First-principles data

La₂NSeF (space group C2/m); DFT-HSE06; formation energy from the elements: -2.59 eV atom⁻¹
Ba4Ru4As3PF4 (space group I4mm); DFT-PBEsol; formation energy from the elements: -1.91 eV atom⁻¹
GaHg₂NaO₄ (space group I4̄2m); DFT (LDA); formation energy from the elements: -1.22 eV atom⁻¹
RhAg₂Br₆ (space group P3̄1m), atomically thin sheet, 1 layer; r2SCAN+rVV10 (remark: doubtful: it includes the strain energy of another functional's geometry); formation energy from the elements: -0.58 eV atom⁻¹
K2CdSnS4 (space group I-4); DFT (LDA) (remark: doubtful: it includes the strain energy of another functional's geometry); formation energy from the elements: -0.90 eV atom⁻¹
Rh₂Ta (space group Pnma); DFT-PBEsol (remark: doubtful: it relaxed to a cell whose proportions differ from the given one's by over 8%); formation energy from the elements: -0.58 eV atom⁻¹
Al₄LuLa₃O₁₂ (space group Im3̄m); DFT-r2SCAN; formation energy from the elements: -3.56 eV atom⁻¹
Al₅NiCo₂Ru₂ (space group Amm2); DFT-HSE06 (remark: doubtful: it includes the strain energy of another functional's geometry); formation energy from the elements: -0.72 eV atom⁻¹
SnCu₂LaSb (space group P4/nmm); BEEF-vdW (remark: doubtful: it includes the strain energy of another functional's geometry); formation energy from the elements: -0.51 eV atom⁻¹
InNi₂CoSb (space group P6̄m2); SevenNet-0 (machine-learned potential); formation energy from the elements: -0.12 eV atom⁻¹
LaHfSbO6 (space group P312); SevenNet-l3i5 (machine-learned potential); formation energy from the elements: -2.76 eV atom⁻¹
Zr4NbN4 (space group I4/m); PET-MAD-S 1.6 (machine-learned potential); formation energy from the elements: -1.74 eV atom⁻¹